Simulation summary

[DFT-r2SCAN] BaZnOS (space group P3m1), (11-20) surface, 4.0 Å film: ionization potential = 4.32 eV
[mBEEF] Ba5P4 (space group Cmce), (001) surface, 8.3 Å film: ionization potential = 2.31 eV
[DFT-HSE06] Ra2CaWO6 (space group Fm-3m), (110) surface, 12.0 Å film: ionization potential = 5.94 eV
[HSE12s] (100)-oriented monoclinic calcium triphosphide surface (space group No. 12), 7.9 Å film: ionization potential = 4.30 eV
[DFT-r2SCAN] (001)-oriented orthorhombic VPbO3Cl surface (space group No. 62), 3.6 Å film: ionization potential = 7.47 eV
[DFT-r2SCAN] (100)-oriented monoclinic ZnHgCdS3 surface (space group No. 4), 12.0 Å film: ionization potential = 6.09 eV
[DFT-HSE06] (10-11)-oriented rhombohedral rubidium hexachlorohafnate surface (space group No. 148), 11.6 Å film: ionization potential = 7.85 eV
[DFT-HSE06] AgBSe2, (110) film, about 8 Å thick (on the ordered crystal's own axes), with Te for the outermost Se: ionization potential = 5.67 eV
[HSEsol] (100)-oriented monoclinic ordered Ge0.75Si0.25 surface (space group No. 11), 13.7 Å film, hydrogen-capped: ionization potential = 4.67 eV
[r2SCAN+D3(BJ)] (010)-oriented monoclinic AuLaS2 surface (space group No. 12), 4.6 Å film: ionization potential = 5.74 eV
[DFT-HSE06] (110)-oriented tetragonal lithium aluminum diselenide surface (space group No. 122), 10.3 Å film: ionization potential = 6.76 eV
[DFT-r2SCAN] SrB2C2, slab cut parallel to the (100) plane, about 8 Å thick ({110} on the underlying tetragonal axes): ionization potential = 4.14 eV
[HSE12s] ScAgSe2 (space group P212121), (001) surface, 6.5 Å film: ionization potential = 6.83 eV
[r2SCAN+D3(BJ)] VPtSe4 (space group C2/m), sheet, 1 layer (remark: doubtful: the cells may differ in a second way, such as a distortion that only some of them made, so their differences needn't come from the stated change): ionization potential = 5.39 eV
[DFT-PBEsol] Pb4S3Se (space group Pmmn), (100) surface, 8.4 Å film: ionization potential = 4.59 eV
[DFT-PBEsol] (11-20)-oriented trigonal RhTaBaO6 surface (space group No. 149), 10.5 Å film (remark: doubtful): ionization potential = 5.87 eV
[DFT-PBEsol] Ag2InGaSe2Te2 (space group C2), (100) surface, 15.6 Å film: ionization potential = 5.35 eV
[DFT-PBEsol] (100)-oriented monoclinic TlKS surface (space group No. 11), 5.6 Å film: ionization potential = 3.50 eV
[HISS+SOC] (100)-oriented tetragonal Sr5O4 surface (space group No. 87), 8.2 Å film: ionization potential = 1.43 eV
[DFT-r2SCAN] MnNi2S6 (space group C2/m), sheet, 2 layers: ionization potential = 5.90 eV
[SCAN] (010)-oriented monoclinic Sn5PbTe6 surface (space group No. 12), 20.1 Å film: ionization potential = 4.46 eV
[DFT-HSE06] In2Ga2N3As (space group P3m1), (11-20) surface, 7.1 Å film: ionization potential = 5.34 eV
[HISS] Cd2Zn3SSe4 (space group C2), (100) surface, 4.6 Å film: ionization potential = 6.84 eV
[DFT-HSE06] CdZn2S3 (space group P31m), (10-10) surface, 5.8 Å film: ionization potential = 6.63 eV